Bi7Cu4S12 in C2/m, crystal structure from r²SCAN, cell edges b, c, a in order of increasing length | r2SCAN+SOC + Boltzmann transport with a constant mean free path (remark: the same calculation in r2SCAN missed its lab check; so anisotropic that a polycrystal's value can lie far from the mean) | apparent carrier concentration from the magnitude of the mean Hall coefficient at 295 K 0.122 ×10²² cm⁻³ | μH/λ at 295 K (mean free path λ in nm) 5.46 cm²/(V s)
*NH3 → *NH2 + *H on the Co/Si-terminated CoSi2(110) facet | optB88-vdW//rev-vdW-DF2 (remark: not checked against measurements) | reaction energy E_rxn, non-interacting separate adsorbates -0.24 eV
gas-phase reaction TaCl5 + HF → TaFCl4 + HCl | PBE0-D3(BJ) | absolute value of the TS imaginary frequency 614 cm^-1 | r‡(F···H), breaking 1.202 Å | r‡(Ta···Cl), breaking 2.616 Å | r‡(Cl···H), forming 1.509 Å | r‡(Ta···F), forming 2.076 Å
an adlayer of SiH on Sc/Si-terminated ScSi(010) (axes c < a < b), 1.16 nm² cell | RPBE//rev-vdW-DF2 (remark: not checked against measurements) | integral formation energy per adsorbate at 0.9 nm⁻², SiH4(g)/H2(g) references -0.56 eV | integral formation energy per adsorbate at 3.4 nm⁻², SiH4(g)/H2(g) references -0.32 eV | integral formation energy per adsorbate at 4.3 nm⁻², SiH4(g)/H2(g) references -0.16 eV | integral formation energy per adsorbate at 6.9 nm⁻², SiH4(g)/H2(g) references -0.05 eV | integral formation energy per adsorbate at 8.6 nm⁻², SiH4(g)/H2(g) references 0.00 eV | integral formation energy per adsorbate at 10.3 nm⁻², SiH4(g)/H2(g) references 0.05 eV
a-SiOₓ with x = 1.5 and one extra K atom, net charge +1, mean of the cells | DD-PBE0 on r2SCAN geometries (remark: not checked against measurements; the glass is a bond-switching model) | ΔE‡ for 10 Å migration from the lowest-energy site 1.33 eV
amorphous In-Zn oxide (In:Zn = 1:3), O atom (bonded to 4 Zn; 2.87 Å from the defect) at an O vacancy holding two H (charge 0; as two H on metals; the missing O was bonded to 1 In and 3 Zn; nearest metals Zn at 1.9 Å, Zn at 2.1 Å, Zn at 2.2 Å, In at 2.3 Å and Zn at 3.0 Å) | r2SCAN (remark: not checked against measurements; a learned potential made the glass; with the core hole its sign may differ) | O 1s BE shift (initial state only) vs. mean O BE of the defect-free film -0.02 eV | initial-state O 1s core-level shift (CLS) from the same atom's binding energy in the pristine structure 0.04 eV
amorphous InGaZnO4 (cooled at 270 K/ps), Zn atom (bonded to 3 O at 1.84 to 1.94 Å), defect-free, quenched sample 2 | r2SCAN with semicore states (remark: such values missed their lab check; a learned potential made the glass) | ⁶⁷Zn quadrupole coupling constant (C_Q) 49.4 MHz
cubic diamond (carbon), substitutional Rh (Rh_C), q = +1, without phonon-carrier scattering | HSE06 (partly with r2SCAN force constants) + T-matrix and Boltzmann transport (remark: the same calculation in r2SCAN missed its lab check on dopants that give free carriers; rough, as it's largely extrapolated to long waves; from a small supercell, whose images affect the defect strongly) | phonon heat conductivity for 1 × 10²¹ defects per cubic centimeter at 300 K 146 W/m·K
corundum (alumina), Pt-on-Al substitution (Pt_Al) | r2SCAN with HSE06 band edges (remark: the carriers may be the host's own; a charge may not be stable; a further charge may be stable) | most positive stable charge 2 e
gallium nitride (GaN), P-on-Ga substitution (P_Ga), charge state +2, free-carrier scattering neglected, defect concentration 1 × 10²⁰ cm⁻³, directionally averaged | HSE06 (partly with r2SCAN force constants) + T-matrix and Boltzmann transport (remark: the same calculation in r2SCAN missed its lab check on dopants that give free carriers) | κ_lat at 300 K with the defects modeled as pure mass disorder 184 W/m·K
alpha-cristobalite SiO2 (101) surface carrying 4.9 × 10¹⁴ single silanols/cm², band of the O-H stretch of OH bonded to Si (2 modes per cell) at the reacting site before the step O-H* + Hf(NEtMe)4 → O-Hf(NEtMe)3* + HNEtMe, A_cell = 1.6 nm² | PBEsol (remark: not checked against measurements; rough, from few k-points) | sum of the two in-plane components of the infrared intensity per cell 790 km/mol
borophosphosilicate glass with a 3:2:14 molar ratio of boron to phosphorus to silicon (model composition Si28B6P4O75), reaction Si-O + H2O → Si-OH + H-O of one molecule with one Si-O bond, attack at the Si of one SiO4 unit, 1.61 Å bond taken as typical, leaving O shared by 2 Si with a bridging angle of 144° | transition-state theory on r2SCAN+rVV10 (remark: not checked against measurements; the glass is a bond-switching model; other bonds change too; no tunnelling or back reaction) | log₁₀ k_eff (effective rate per bond in s⁻¹, equilibrium with 1 bar gas, 400 °C) -5.0 | log₁₀ k_eff (effective rate per bond in s⁻¹, equilibrium with 1 bar gas, 900 °C) -0.8
adsorbate-free Mo(110), C atom (bonded to 3 H and C; one of 2 alike) of intact adsorbed AlMe2(OiPr), θ = 0.89 nm⁻² | r2SCAN+rVV10 (remark: at best metastable, as a reacted form is lower) | C–H bond length 1.09 Å | C–C bond length 1.51 Å | height along the surface normal, measured from the adsorbate-free slab's topmost heavy atom 3.7 Å
acetic acid adsorbed on hydroxylated wurtzite ZnO(0001), with 5.6 bridging OH per nm², adsorbed without dissociation, 0.92/nm² | r2SCAN+rVV10 (remark: not checked against measurements; the slab has an unscreened polarization field; at best metastable, as a reacted form is lower in r2SCAN+rVV10; a bond of the surface opens) | electronic adsorption energy ΔE_ads, exothermic negative -1.32 eV
gaseous Sn(tBu)Cl3 | PBE0-D3(BJ) | dipole moment 4.29 D | ε_HOMO -8.17 eV | computed E_gap (HOMO-LUMO) 6.17 eV | ZPE 327.4 kJ mol⁻¹ | entropy at 298 K and standard pressure 457 J/(mol K) | strongest infrared absorption peak, harmonic wavenumber 376 cm^-1
single layer of NbOI2-type NbOBr2, biaxial strain: +1%, starting geometry for relaxation: polar | HSE06 on r2SCAN+rVV10 geometries (remark: not checked against measurements) | computed energy gap 1.87 eV